DFT results

PBE run on InO3Sc [R3c] finished: lattice constant a = 5.467 Å, length of lattice vector c = 14.64 Å, density = 5.464 g/cm^3, average nearest-neighbour interatomic distance = 2.095 Å, average bond length from Sc to its 6 closest atoms = 2.152 Å
r2SCAN+D3(BJ) run on In2NP(11-20) slab [P3m1], 7.8-Å-thick slab (remark: doubtful: it includes the strain energy of another functional's geometry) finished: specific surface energy = 0.63 J m⁻²
LDA run on BiNa3Se4 [I-43m], neutral Se-on-Bi antisite (Se_Bi), 32-atom supercell, elemental reference states finished: E_form = 0.78 eV
PBE run on BGaP2 [P-4m2] finished: CBM effective mass = 0.26 m0
r²SCAN run on Cd2HgS3 [P3m1] finished: elastic stiffness constant C44 = 13.99 GPa, VRH Poisson's ratio = 0.376, vL (polycrystal) = 3.803 km/s, transverse wave speed cT in a polycrystalline solid = 1.696 km/s, elastic-constant Debye temperature TD = 193.2 K
PBEsol run on iron monoboride(110) slab [I41/amd], 6.2-Å-thick slab finished: DOS near EF (about ±0.2 eV) = 0.604 states/eV per atom, spin polarisation near the Fermi level = -30.05 %, maximum local spin moment = 1.654 Bohr magnetons
PBEsol run on AlGaIn2O6 [Cm], neutral Ga-on-In antisite (Ga_In) (site 1 of 2), 30-atom supercell, elemental reference states finished: E_form = -0.45 eV
PBE run on Bi2GeTe4, neutral Te-site vacancy (V_Te) (next to 3 Bi and 3 Ge) in a sheet, supercell of 28 atoms at an in-plane biaxial strain of +3%, chemical potentials of the pure elements finished: E_form = 1.63 eV